crystal	case	theory	remark	overall reaction energy per atom removed [eV]
(0001) surface of fluorinated α-Al2O3, 10.2 F atoms/nm²	reaction Al* + 3 F* + 3 Hacac(g) → Al vacancy + Al(acac)3(g) + 3 HF(g) at a top Al atom (originally bonded to 3 F and 3 O), for a reconstructed variant of the surface, lateral cell area 1.37 nm²	RPBE//r2SCAN+rVV10	r2SCAN+rVV10 missed its lab check on which materials etch; the starting site has a lower form; the surface has many rebuilt forms, and lower ones may exist	2.64
CaF2(111)	reaction Ca* + 2 F* + HBr(g) → Ca vacancy + CaFBr(g) + HF(g) at a top Ca atom (originally bonded to 7 F), 1.52 nm² cell	ωB97M-V//r2SCAN+rVV10	r2SCAN+rVV10 missed its lab check on which materials etch	6.23
β-ZrF4(100) + 1 ZrF4 unit	reaction Zr* + 4 F* + TMEDA(g) → ZrF4(TMEDA)(g) (TMEDA = tetramethylethylenediamine) at the added Zr atom (originally bonded to 6 F), cell area 1.54 nm²	r2SCAN+rVV10	not checked against measurements	-0.01
chlorinated monoclinic HfO2(-111), with 9.2 Cl per nm²	reaction Hf* + 4 Cl* + 2 Hdmae(g) → Hf vacancy + HfCl2(dmae)2(g) + 2 HCl(g) (dmae = 2-dimethylaminoethoxide) at a top Hf atom (originally bonded to 4 O and 3 Cl), 1.31 nm² cell	rev-vdW-DF2//r2SCAN+rVV10	r2SCAN+rVV10 missed its lab check on which materials etch; includes the strain of a crowded layer; may include a rearrangement of the surface	0.10